First-principles data

| crystal | method | remark | result |
|---|---|---|---|
| film of ScSb (100) (Fm-3m) on MoTe2 (001) (P21/m) | r2SCAN+rVV10 | - | work of separation per unit area 0.35 J m⁻²; shortest interfacial contact distance 3.12 Å; contact potential difference Φ(ScSb) − Φ(MoTe2) -0.47 eV |
| film of GaN (110) (F-43m) on SrSi6N8 (110) (Imm2) | r2SCAN+rVV10 | - | shortest interfacial contact distance 1.70 Å |
| film of Ni3S2 (01-12) (R32) on Ga2AsP (100) (P-4m2) [zincblende (110)] | r2SCAN+rVV10 | this method failed a lab check: work of separation | work of separation per unit area 2.04 J m⁻² |
| Au (111) in contact with Mo5Si3 (101) (W5Si3 type) | r2SCAN+rVV10 | - | interface separation energy 2.88 J m⁻²; equilibrium contact angle 0 deg; interfacial separation 1.90 Å |
| Mg on InGaP2(110) | r2SCAN with HSE06 band edges | this method failed a lab check: a barrier's change between two contacts on one III–V crystal; this method failed a lab check: a barrier's change between two nitrides or other such compounds on Si or Ge | electron injection barrier 0.59 eV; hole injection barrier 1.14 eV |
| film of GaSe (0001) (P63/mmc) on NaTlO2 (10-11) (R-3m) | r2SCAN+rVV10 | - | work of separation per unit area 0.29 J m⁻²; shortest interfacial contact distance 2.82 Å; interfacial dipole shift 0.35 eV |
| film of SrHfO3 (010) (Pnma) on Ge (100) (Fd-3m) | r2SCAN+rVV10 | - | work of separation per unit interface area 1.14 J m⁻²; shortest interfacial contact distance 1.87 Å; potential step due to the interface dipole -1.11 eV |
| film of C (100) (Fd-3m) on Ba2ZnO3 (001) (C2/c) | r2SCAN+rVV10 | - | shortest interfacial contact distance 1.27 Å |